First-principles data

[B2GP-PLYP-D3(BJ)//ωB97X-D3(BJ)] gas-phase ion-pair formation e⁻ + ZrF4(NMe3) → ZrF4⁻ + NMe3⁺ + e⁻ (remark: not checked against measurements): thermochemical threshold energy at 0 K = 8.40 eV
[ωB97M-V//ωB97X-D3(BJ)] the gas-phase dissociative electron attachment e⁻ + InMeF(dmp) → InMeF⁻ + dmp, dmp: 3-dimethylaminopropyl (remark: not checked against measurements): thermochemical threshold energy at 0 K = 1.47 eV
[r²SCAN-D4//ωB97X-D3(BJ)] the gas-phase dissociative ionization e⁻ + ZnEt → Zn + C2H5⁺ + 2 e⁻ (remark: not checked against measurements): thermochemical threshold energy at 0 K = 8.76 eV
[B2GP-PLYP-D3(BJ)//ωB97X-D3(BJ)] gas-phase ion-pair formation e⁻ + GaMe → Ga⁺ + CH3⁻ + e⁻ (remark: not checked against measurements): thermochemical threshold energy at 0 K = 8.63 eV